Computed values

NbMoW<sub>2</sub>Te<sub>8</sub> (niobium molybdenum tungsten telluride) [No. 6] | PBE+D3(BJ) | mean W–neighbor distance (8 nearest neighbors) 2.793 Å | mean Mo–neighbor distance (8 nearest neighbors) 2.791 Å